Computed values

Formula & Case & Functional & Remark & Result \\
\hline
W30Si45C25 in amorphous form & prepared by the melt-quenching technique & PBEsol & some light atoms bonded to each other; a learned potential made the glass & min. C–C NN distance 1.36 Å; minimum C–W nearest-neighbour separation 1.98 Å; minimum C–Si nearest-neighbour separation 1.80 Å; min. W–W NN distance 2.62 Å; minimum W–Si nearest-neighbour separation 2.37 Å; min. Si–Si NN distance 2.27 Å \\
amorphous Ti72Si18C10 & melt-quenched & PBEsol & a learned potential made the glass & min. C–C NN distance 2.85 Å; minimum C–Si nearest-neighbour separation 1.98 Å; minimum C–Ti nearest-neighbour separation 2.00 Å; min. Si–Si NN distance 2.35 Å; minimum Si–Ti nearest-neighbour separation 2.41 Å; min. Ti–Ti NN distance 2.33 Å \\